Computed values

gaseous Co(C12H13)2 (C12H13 has SMILES Cc1cc2c(C)ccc(C)[c-]2c1) (from the crystal with space group P-1, 1 formula unit per primitive cell) was studied in rev-vdW-DF2, where its total dipole moment equals 0.00 D and its mean bond length ⟨d(Co–C)⟩ equals 2.101 angstrom.
An O atom (bonded to 1 In, 1 Ga and 2 Zn; 3.52 Å from the defect) at an O vacancy (charge 0; the missing O was bonded to 2 In and 2 Zn; nearest metals Zn at 1.6 Å, Zn at 1.7 Å, In at 1.9 Å, In at 2.6 Å and Ga at 3.4 Å) in a-InGaZnO (In:Ga:Zn = 2:1:2) was studied in HSE06 on r2SCAN geometries (remark: such values missed their lab check; a learned potential made the glass), where its nuclear quadrupole coupling constant C_Q of ¹⁷O equals 1.87 MHz.
Within r2SCAN + transition-state theory with a kT/h prefactor, a •Si≡O_3 centre near the polar-face 4H-SiC/SiO2 interface (4.6 Å into the amorphous SiO2 from interface 1, the Si face, (0001), of 4H-SiC against SiO2, total charge 0, reaction: Si-F + H2O → Si-OH + HF) (remark: one path at one site in one model; a higher saddle may be missing; not checked against measurements) is found to have a decadic logarithm of the forward rate constant in 1/s, corrected for zero-point energy, at 125 °C of -6.4, a decadic logarithm of the forward rate constant in 1/s, corrected for zero-point energy, at 400 °C of 1.7, a base-10 logarithm of the reverse rate constant (s⁻¹) including zero-point energy at 125 °C of -1.4 and a base-10 logarithm of the reverse rate constant (s⁻¹) including zero-point energy at 400 °C of 4.6.
C-site Zn (ZnC) in zinc-blende SiC was studied in DD-RSH-CAM, where its r_min(Zn–Si), charge state q = 0 equals 2.17 angstrom, its off-center displacement of Zn (charge state 0) equals 0.06 angstrom, its r_min(Zn–Si), charge state q = -1 equals 2.14 angstrom and its off-center displacement of Zn (charge state -1) equals 0.04 angstrom.
lanthanum replacing hafnium paired with a vacancy of oxygen at the 180-degree domain wall on (110) in polar orthorhombic (Pca21) Hf0.5Zr0.5O2 (tetragonal distortion pattern reversed, polar layers aligned, cation layers alternating along c, charge state +1, defect pair at (0, 0, 0) and (0.25, -0.25, 0.25) in the nonpolar parent cell, 3-fold coordinated O site, wall area 74 Å² per pair) was studied in r2SCAN on r2SCAN+rVV10 geometries (remark: not checked against measurements; the defect changes its form as the wall passes; uncorrected for its images' field, which can attract the wall), where its unsigned energy difference of the defect between the two domains equals 0.001 eV.
Within LC-ωPBE, a silicon dangling bond back-bonded to three silicon atoms near the interface of Al2O3 with Si(001) (0.9 Å into the Si from interface 1, the upper (001) face of Si against Al2O3, total charge 0, reaction: Si• + HF → Si-F + H) (remark: one path at one site in one model; the start was held apart, and is no minimum; the released atom ends up bonded, not free; more than one step, with one saddle converged; the path dips below its start; not checked against measurements) is found to have a ΔE‡ (forward) of 0.86 eV.
An interstitial N atom (N_i) in alpha-Al2O3 in R-3c (in the most stable geometry along its diffusion pathway) was studied in r2SCAN (remark: not checked against measurements), where its lowest diagonal component of the elastic dipole tensor in its principal axes, for charge state -3 and a Fermi level at the valence band edge (positive if it swells the crystal) equals 4.0 eV, its middle of the three eigenvalues of the elastic dipole P, charge state q = -3, Fermi level pinned at the VBM, P > 0 for expansion equals 34.6 eV and its highest elastic dipole principal value for the defect with charge -3, Fermi level at the top of the valence band (expansion positive) equals 40.0 eV.
the gas-phase dissociation GaMe(OAc) → GaMe + OAc was studied in B2GP-PLYP-D3(BJ)//ωB97X-D3(BJ) (remark: not checked against measurements), where its BDE(0 K) equals 3.12 eV.
Ta(NtBu)(NMe2)3 adsorbed on α-cristobalite SiO2(101) with 4.9 single silanols per nm² (intact molecule, surface coverage 0.61 nm^-2) was studied in HSE06-D3//r2SCAN+rVV10 (remark: the same calculation in r2SCAN+rVV10 missed its lab check; at best metastable, as a reacted form is lower in r2SCAN+rVV10), where its adsorption energy, defined as E(adsorbate/surface) − E(surface) − E(free adsorbate) equals -1.22 eV.
an isolated neutral Si–La atom pair (lowest state found, referenced to the free atoms) was studied in scalar-relativistic PBE0 (remark: not checked against measurements), where its V(r = 0.6 Å) equals 822.6 eV, its V(r = 0.7 Å) equals 494.2 eV, its V(r = 0.8 Å) equals 311.7 eV, its V(r = 0.9 Å) equals 209.1 eV, its V(r = 1 Å) equals 146.5 eV and its V(r = 1.1 Å) equals 102.2 eV.
A N-on-B antisite (NB) in zinc-blende BN (charge +2, atom: N with 4 N at 1.52 Å, part of the defect) was studied in r2SCAN, where its ground-state Bader charge of N equals 0.09 e and its shift in the QTAIM atomic charge of N from its value in the defect-free crystal equals 2.28 e.
Within r2SCAN, oxygen vacancy in amorphous mixed In–Zn oxide, metal ratio In:Zn = 1:1 (average over sites) (remark: a learned potential made the glass; probably too shallow; leaves out levels buried in the valence band, so may be too shallow; some of its traps are shallow in r2SCAN, and may ionise in a larger cell) is found to have a position of the filled Kohn-Sham defect state relative to the CBM, q = 0 of -0.39 eV.